Computed values

Q: What does AM05 give for cubic Ba2ScTiO6 (No. 225) (remark: doubtful)?
A: The energy of formation is -2.96 eV/atom.

Q: What does PET-MAD-S 1.6+D3(BJ) (machine-learned potential) give for tetragonal Fr4HfTe4 (No. 121)?
A: The energy of formation is -1.16 eV/atom.

Q: What does rMS-RPBEl give for rhombohedral BaSrCl4 (No. 166) (remark: doubtful: it includes the strain energy of another functional's geometry)?
A: The energy of formation is -2.50 eV/atom.

Q: What does DFT-HSE06 give for tetragonal Sc6GaN7 (No. 139)?
A: The energy of formation is -1.79 eV/atom.

Q: What does DFT-PBEsol give for BaGdO3 (R-3c)?
A: The energy of formation is -2.82 eV/atom.

Q: What does DFT-PBEsol give for orthorhombic La4NP2Bi (No. 63)?
A: The energy of formation is -1.37 eV/atom.

Task: estimate the PET-OMat-S (machine-learned potential) result for triclinic CsVAsPS7 (No. 1).
Answer: energy of formation -0.53 eV/atom

Task: estimate the DFT-HSE06 result for orthorhombic Ca3Zn4 (No. 71) (remark: doubtful: it includes the strain energy of another functional's geometry).
Answer: energy of formation -0.20 eV/atom

Q: What does DFT-PBEsol give for Y4Bi3PS4 (I-42m)?
A: The energy of formation is -1.39 eV/atom.

Q: What does MS1 give for trigonal Pb2CdSeTe2 (No. 156) (remark: doubtful: it includes the strain energy of another functional's geometry)?
A: The energy of formation is -0.37 eV/atom.

Task: estimate the PET-OMat-S (machine-learned potential) result for orthorhombic Sc3Fe4Ge2Si2 (No. 71) (remark: not the ground state).
Answer: energy of formation -0.61 eV/atom

Q: What does DFT-PBEsol give for rhombohedral K3Na3AsP2H3 (No. 146)?
A: The energy of formation is -0.32 eV/atom.

Q: What does DFT (LDA) give for MgSnGeO3 (Cm)?
A: The energy of formation is -1.87 eV/atom.

Q: What does DFT-HSE06 give for tetragonal WMnNi2 (No. 139) (remark: doubtful: it includes the strain energy of another functional's geometry)?
A: The energy of formation is 0.24 eV/atom.

Q: What does DFT (LDA) give for tetragonal CsAgF3 (No. 140)?
A: The energy of formation is -2.05 eV/atom.

Task: estimate the PET-OMat-S (machine-learned potential) result for NaRhSe2 (R-3m).
Answer: energy of formation -0.68 eV/atom

Task: estimate the SevenNet-l3i5 (machine-learned potential) result for monoclinic Hf2V2C3 (No. 12).
Answer: energy of formation -0.75 eV/atom

Q: What does DFT-r2SCAN give for Ta4Nb3 (R-3m)?
A: The energy of formation is 0.00 eV/atom.

Task: estimate the DFT-PBEsol result for orthorhombic Ti4Ag3Au5 (No. 44).
Answer: energy of formation -0.22 eV/atom

Q: What does PET-MAD-S 1.6 (machine-learned potential) give for monoclinic NbMoGe4 (No. 12)?
A: The energy of formation is -0.16 eV/atom.

Q: What does DFT (LDA) give for Ag2GaAlO4 (I-4)?
A: The energy of formation is -1.82 eV/atom.

Q: What does DFT-PBEsol give for cubic Ba2CaRuO6 (No. 225) (remark: not the ground state)?
A: The energy of formation is -2.29 eV/atom.

Task: estimate the DFT (LDA) result for monoclinic Sn2Si5 (No. 12) (remark: doubtful: it includes the strain energy of another functional's geometry).
Answer: energy of formation 0.11 eV/atom

Task: estimate the SevenNet-l3i5 (machine-learned potential) result for Sr4SnPbS6 (C2).
Answer: energy of formation -1.58 eV/atom